Calculated properties

Task: estimate the r2SCAN result for UCo2BeSi in #129.
Answer: theoretical density 9.62 g/cm³, energy relative to competing phases 72 meV atom⁻¹, E_coh per atom 5.02 eV/atom and DOS(E_F) 0.71 per eV per atom

As measured, LiYW2O8 (wolframite type, P2/c) has a density of 6.73 g/cm³ (single crystal).
Q: What does r2SCAN give for LiYW2O8 in #3?
A: The theoretical density is 6.64 g/cm³, the energy relative to competing phases is 15 meV atom⁻¹ and the E_coh per atom is 6.43 eV/atom.

Task: estimate the r²SCAN+U result for LaAc3Fe4O12 in C2/m.
Answer: theoretical density 8.16 g/cm³ and energy relative to competing phases 2 meV atom⁻¹

In the lab, SbAs (allemontite, R-3m) shows a density of 6 g/cm³.
Q: What does r²SCAN+rVV10 give for SbAs in #44?
A: The theoretical density is 6.37 g/cm³, the E_coh per atom is 2.93 eV/atom and the DOS(E_F) is 0.06 per eV per atom.

Task: estimate the PBE result for Hf3GeO8 in #121.
Answer: theoretical density 9.17 g/cm³ and E_coh per atom 6.98 eV/atom

Task: estimate the r²SCAN+rVV10 result for Y2FeBr2 in #166 (treated as non-magnetic).
Answer: theoretical density 5.12 g/cm³, E_coh per atom 4.12 eV/atom and DOS(E_F) 1.24 per eV per atom

In the lab, CaWO4 (scheelite, I41/a) shows a density of 6.06 g/cm³ (298 K).
Q: What does r2SCAN give for CaWO4 in #13?
A: The theoretical density is 6.27 g/cm³, the energy relative to competing phases is 32 meV atom⁻¹ and the E_coh per atom is 6.41 eV/atom.

Task: estimate the r²SCAN+U result for Mg2Ni3F12 in R-3.
Answer: theoretical density 4.01 g/cm³ and energy relative to competing phases 29 meV atom⁻¹

Task: estimate the r²SCAN+U result for YFeSbO6 in P312.
Answer: theoretical density 5.41 g/cm³ and energy relative to competing phases 80 meV atom⁻¹

Task: estimate the r2SCAN result for Na3Cr4O8 in #160.
Answer: theoretical density 4.15 g/cm³, energy relative to competing phases 40 meV atom⁻¹ and E_coh per atom 4.91 eV/atom

Task: estimate the r2SCAN result for AgInCr4S8 in F-43m.
Answer: theoretical density 4.25 g/cm³, energy relative to competing phases -41 meV atom⁻¹ and E_coh per atom 4.01 eV/atom

Q: What does r2SCAN give for Y2Te3 in #71?
A: The theoretical density is 5.83 g/cm³, the energy relative to competing phases is 93 meV atom⁻¹, the E_coh per atom is 4.61 eV/atom and the DOS(E_F) is 0.02 per eV per atom.

Task: estimate the r²SCAN+rVV10 result for CrSbS3 in #62.
Answer: theoretical density 4.41 g/cm³, energy relative to competing phases -22 meV atom⁻¹ and E_coh per atom 3.87 eV/atom

Task: estimate the r2SCAN result for KPt2Cu3 in #191.
Answer: theoretical density 10.12 g/cm³, E_coh per atom 3.96 eV/atom and DOS(E_F) 0.67 per eV per atom

Q: What does PBEsol give for CuNi2(CN)3 in #36?
A: The theoretical density is 4.47 g/cm³ and the DOS(E_F) is 0.24 per eV per atom.

Experiment gives BiRhTe (pyrite type) a density of 10.61 g/cm³ (298 K, X-ray density).
Task: estimate the PBE result for BiRhTe in #198.
Answer: theoretical density 10.13 g/cm³, energy relative to competing phases -57 meV atom⁻¹ and E_coh per atom 3.91 eV/atom